Calculated properties

r2SCAN gives the yttrium nickel iridium arsenide Y2Ni4IrAs3 (P-4m2, tetragonal) a σ_abs/V for a small spherical nanoparticle in water at λ = 400–700 nm of 19 μm²/μm³ and a σ_abs/V for a small spherical nanoparticle in water at λ = 700–1350 nm of 6.5 μm²/μm³.

r2SCAN gives the Zr-Ti-Ga compound ZrTiGa2 (Pmmm, orthorhombic) a σ_abs/V for a small spherical nanoparticle in water at λ = 400–700 nm of 14 μm²/μm³ and a σ_abs/V for a small spherical nanoparticle in water at λ = 700–1350 nm of 5.7 μm²/μm³.

r2SCAN gives the Hf-Zr-Fe compound HfZr3Fe4 (P4/mmm, tetragonal) a σ_abs/V for a small spherical nanoparticle in water at λ = 400–700 nm of 11 μm²/μm³ and a σ_abs/V for a small spherical nanoparticle in water at λ = 700–1350 nm of 4.2 μm²/μm³.

r2SCAN gives Pd4SbTe (Cmc21) a σ_abs/V for a small spherical nanoparticle in water at λ = 400–700 nm of 23 μm²/μm³ and a σ_abs/V for a small spherical nanoparticle in water at λ = 700–1350 nm of 5.0 μm²/μm³.